YPmK₂O₄ (#10) by DFT (r2SCAN) → m_e* (DOS) 0.87 mₑ, effective density of states in the conduction band at 300 K 2e+19 cm^-3, splitting between the lowest and second-lowest conduction bands 0.08 eV, effective mass of holes 2.6 mₑ, density-of-states mass m_d* for holes 5.4 mₑ, valence band effective density of states N_v at 300 K 3.1e+20 cm^-3
Sc₃Se₄O₁₂F (#173) by DFT (r2SCAN) → m_e* (DOS) 15 mₑ, effective density of states in the conduction band at 300 K 1.5e+21 cm^-3, splitting between the lowest and second-lowest conduction bands 0.00 eV, effective mass of holes 11 mₑ, density-of-states mass m_d* for holes 12 mₑ, valence band effective density of states N_v at 300 K 9.9e+20 cm^-3
RuFr₂F₆ (#164) by DFT (r2SCAN) → m_e* (DOS) 16 mₑ, effective density of states in the conduction band at 300 K 1.6e+21 cm^-3, energy separation to the next conduction band of the same spin 0.03 eV, effective mass of holes 50 mₑ, density-of-states mass m_d* for holes 18 mₑ, valence band effective density of states N_v at 300 K 1.8e+21 cm^-3
Ac₂O₃ (#164) by DFT (r2SCAN) → m_e* (DOS) 0.33 mₑ, effective density of states in the conduction band at 300 K 4.8e+18 cm^-3, splitting between the lowest and second-lowest conduction bands 1.40 eV, effective mass of holes 1.9 mₑ, density-of-states mass m_d* for holes 7.6 mₑ, valence band effective density of states N_v at 300 K 5.2e+20 cm^-3
KIn2AcBr6 (R3) by r2SCAN+rVV10 → m_e* (DOS) 3.8 mₑ, effective density of states in the conduction band at 300 K 1.9e+20 cm^-3, splitting between the lowest and second-lowest conduction bands 0.14 eV, effective mass of holes 3.1 mₑ, density-of-states mass m_d* for holes 4.0 mₑ, valence band effective density of states N_v at 300 K 2e+20 cm^-3
Ga₄CaBaO₈ (#162) by DFT (r2SCAN) → m_e* (DOS) 0.36 mₑ, effective density of states in the conduction band at 300 K 5.4e+18 cm^-3, splitting between the lowest and second-lowest conduction bands 2.29 eV, effective mass of holes 5.5 mₑ, density-of-states mass m_d* for holes 12 mₑ, valence band effective density of states N_v at 300 K 1.1e+21 cm^-3
Ca₂KCsAs₂ (#99) by r2SCAN+rVV10 → m_e* (DOS) 0.28 mₑ, effective density of states in the conduction band at 300 K 3.6e+18 cm^-3, splitting between the lowest and second-lowest conduction bands 0.53 eV, effective mass of holes 1.0 mₑ, density-of-states mass m_d* for holes 1.2 mₑ, valence band effective density of states N_v at 300 K 3.2e+19 cm^-3
La₂B₄O₉ (#2) by DFT (r2SCAN) → m_e* (DOS) 18 mₑ, effective density of states in the conduction band at 300 K 2e+21 cm^-3, splitting between the lowest and second-lowest conduction bands 0.01 eV, effective mass of holes 8.6 mₑ, density-of-states mass m_d* for holes 11 mₑ, valence band effective density of states N_v at 300 K 9.4e+20 cm^-3